First-principles data

[DD-PBE0 on HSE06 geometries] Si, complex formed by Au on a lattice site and an interstitial F atom (Au_Si–F_i), charge 0, spin 1, about Cs symmetry, nucleus: Si with 4 Si at 2.36 Å, 3.72 Å from the atom with the most spin, mean of 2 alike (remark: the ground state is unsure; the isotropic part lacks core polarization): isotropic ²⁹Si hyperfine coupling a = -7.37 MHz, axial ²⁹Si hyperfine coupling b (A∥ = a + 2b) = -1.32 MHz